crystal	space group	case	functional	remark	result
beta-trisilicon tetranitride	#176	Mn dopant on a Si site, charge -2, spin 5/2, about Cs symmetry, nucleus: Mn with 4 N at 1.97 to 1.99 Å, part of the defect and with the most spin	r2SCAN on HSE06 geometries	-	spin density integrated over the atom's Voronoi cell 4.381 electrons
monoclinic HfO2	P21/c	N on O's site next to Si on Hf's site, charge +2, spin 1/2, on the O site with 3 Hf at a mean 2.08 Å, about C1 symmetry, nucleus: Hf with 7 O at 2.03 to 2.28 Å, 4.37 Å from the atom with the most spin	DD-PBE0 on HSE06 geometries	-	spin density integrated over the atom's Voronoi cell 0.003 electrons
4H-carborundum	-	F in an interstitial position complexed with the Si vacancy, 4H polytype, charge -2, spin 1/2, on the quasi-cubic site of Si, about Cs symmetry, nucleus: Si with 4 C at 1.86 to 1.89 Å, 4.55 Å from the atom with the most spin, mean of 2 alike	DD-PBE0 on HSE06 geometries	-	spin density integrated over the atom's Voronoi cell 0.007 electrons
elemental silicon	-	C in an interstitial position complexed with a substitutional Au dopant, charge 0, spin 3/2, about Cs symmetry, nucleus: Si with 4 Si at 2.32 to 2.36 Å, 3.31 Å from the atom with the most spin, mean of 2 alike	HSE06	a state with opposed spins is lower; the ground state is unsure	spin density integrated over the atom's Voronoi cell 0.052 electrons; spin-up minus spin-down s occupation in the atom's PAW sphere 0.007 electrons; p-orbital spin population in the atom's PAW sphere 0.020 electrons; d-orbital spin population in the atom's PAW sphere 0.001 electrons
α-quartz SiO2	P3221	interstitial Fe, charge +1, spin 3/2, about C2 symmetry, nucleus: Si with 4 O at 1.60 to 1.65 Å, 3.25 Å from the atom with the most spin, mean of 2 alike	DD-PBE0 on HSE06 geometries	-	spin density integrated over the atom's Voronoi cell 0.001 electrons
zinc-blende GaP	F-43m	O on P's site, charge 0, spin 1/2, about C3v symmetry, nucleus: P with 4 Ga at 2.35 to 2.36 Å, 2.36 Å from the atom with the most spin, mean of 3 alike	DD-PBE0 on HSE06 geometries	-	spin density integrated over the atom's Voronoi cell 0.051 electrons
zinc-blende Si0.5Ge0.5	-	C in an interstitial position, an ordered alloy, charge -1, spin 1/2, about Cs symmetry, nucleus: Ge with 1 C at 1.88 Å and 2 Si at 2.32 Å, with the most spin	DD-PBE0 on HSE06 geometries	-	spin density integrated over the atom's Voronoi cell 0.376 electrons